Simulation summary

PdTl2 (space group I4/mcm), Pt substituting for Pd, 1 in 8 by HSE12 → DOS within ~0.4 eV of EF 0.318 states/eV per atom
SrMgPt2Si2 (space group P-3m1) by DFT-PBEsol → DOS within ~0.2 eV of EF 0.382 states/eV per atom
MoOBr4 (space group I4) by r²SCAN+rVV10 → a 8.884 Å, lattice constant c 3.932 Å
ordered W0.875Mo0.125N (space group P2) by DFT-PBEsol → DOS within ~0.4 eV of EF 0.504 states/eV per atom
Pd5Ni (10-10) (space group R32), 5.4-Å-thick slab by DFT (r2SCAN) → ⟨dNN⟩ 2.597 Å, geometric slab thickness excluding atomic radii 4.072 Å, shortest interatomic contact 2.473 Å
MgHg2Zn2Te5 (100) (space group Imm2), 8.9-Å-thick slab by hybrid DFT (HSE06) → ⟨dNN⟩ 2.694 Å, geometric slab thickness excluding atomic radii 7.547 Å, shortest interatomic contact 2.610 Å
Ga3As2Sb (space group P31m) by DFT (r2SCAN) → a 7.109 Å, lattice constant c 6.767 Å
VFe2Pt6 (space group Fmmm) by DFT-PBEsol (remark: doubtful) → volume 14.0 Å^3/atom
Sr3CoC3N3 (0001) (space group P63/m), 10.7-Å-thick slab by DFT-PBEsol → specific surface energy 0.66 J/m^2
cinnabar-type mercury selenide, Nb_Hg defect, 1 of 12 replaced by DFT (LDA) (remark: doubtful) → net spin magnetization integrated over the cell 0.436 μ_B, largest atomic spin magnetic moment 0.175 μ_B
Ga4N2PAs (space group Pm), Ga_As^{0} defect, 32-atom simulation cell, with respect to the elemental phases by hybrid DFT (HSE06) (remark: doubtful: it includes the strain energy of another functional's geometry) → energy of formation 1.47 eV
UOs2 (space group P63/mmc), (10-10) surface, 9.3 Å film by DFT-PBEsol → calculated bandgap 0.00 eV
RbMgIrCl6 (space group P312), (11-20) surface, 6.3 Å film by SevenNet-l3i5 (machine-learned potential) → specific surface energy 0.24 J/m^2
LaCu2F6 (space group C2/m), (110) surface, 7.4 Å film by DFT-PBEsol → specific surface energy 0.27 J/m^2
Ta2V4RhNi (space group Pm) by LAK → DOS within ~0.4 eV of EF 0.955 states/eV per atom
ordered Ge3.5Si2.5C (space group R3m) by DFT-PBEsol → DOS within ~0.4 eV of EF 0.122 states/eV per atom
YCu6Ga6 (space group C2/m), Si substituting for Ga (site 3 of 3), 1 in 12 by DFT (r2SCAN) → DOS within ~0.4 eV of EF 0.239 states/eV per atom
ZrAuInSn (space group Pmmm), V_Zr^{0} defect, 32-atom simulation cell by DFT (r2SCAN) → DOS within ~0.4 eV of EF 0.393 states/eV per atom
nickel selenide (space group R-3m) by HSE06+D3(BJ) → calculated bandgap 0.00 eV
Ti4NbCo5 (101) (space group P4/mmm), 11.4-Å-thick slab by DFT (r2SCAN) (remark: doubtful) → specific surface energy 2.77 J/m^2
Sc8As3PSe4 (space group R-3m), Cl substituting for Se (site 1 of 2), 1 in 8 by hybrid DFT (HSE06) → DOS within ~0.4 eV of EF 0.337 states/eV per atom
Fr2AgAuCl6 (100) (space group I4/mmm), 14.5-Å-thick slab by HISS → calculated min. direct gap 2.639 eV
Ba3YSb2O9 (space group P-3m1), V_Ba^{0} defect (site 1 of 2), 30-atom simulation cell, with respect to the elemental phases by DFT-PBEsol → energy of formation 5.24 eV
HfPt2NiSi4 (space group Pm), Au_Pt defect (9-fold site), 1 of 8 replaced by hybrid DFT (HSE06) → DOS within ~0.4 eV of EF 0.263 states/eV per atom